First-principles data

| Crystal | Symmetry | Case | Functional | Remark | Result |
|---|---|---|---|---|---|
| single Co adatom on one pseudomorphic layer of Rh grown on Cu(111) | - | - | transition-state theory on PBEsol | not checked against measurements; the added element's arrangement is assumed; only a scale, as the barrier is under 3 kT | hopping rate per path in the easiest direction at 400 °C 1.9e+11 s⁻¹ |
| unsupported 6-cation-layer Hf₀.₅Zr₀.₅O₂ (-111) slab cleaved from the monoclinic P21/c phase | - | Nd-doped on Hf sites, 2 Nd and 1 O vacancy per 44 Å² cell, Hf and Zr alternating by plane, bare, dopants in the outermost cation layer | r²SCAN+rVV10 | not checked against measurements | effective coordination number averaged over Nd sites 5.45; mean neodymium bond length ⟨d⟩ 2.329 Å; average Bader charge on the neodymium atoms 2.15 e; minimum distance between neodymium atoms 3.59 Å; shortest Nd–V_O distance 2.02 Å; average change in bond vectors far from the dopants 0.01 Å |
| anatase TiO2 | I41/amd | N on O's site next to N on O's site, charge +2, Ci but nearly C2h symmetry, local vibrational mode: the only one, mainly a stretch of N-N | RPBE at r²SCAN's lattice | its lab check passed, but had no case like this | harmonic vibrational frequency 1525 1/cm |
| bare Mo(110) | - | band of the C-H stretch of CH3 bonded to two Mo and Pt (the 2nd highest in wavenumber of 3 such; one mode per cell) at the reacting site after the step Pt(MeCp)Me3 → Pt(MeCp)Me2* + Me*, 1.1 nm² cell | r²SCAN+rVV10 | not checked against measurements; other bonds also changed, which the equation doesn't show; the product may have lower forms | I_IR per cell (E ⊥ surface) 0.4 km/mol |